compound; space group; case; method; O magnetic moment [μB]
Ni; Fm-3m; O adatom on the (111) surface, unreconstructed vicinal (557), A-type steps, 12.0 Å terraces, one O per 7.3 Å of step, O in an fcc site at the step, bound to 1 edge and 2 terrace Ni atoms; PBEsol; 0.1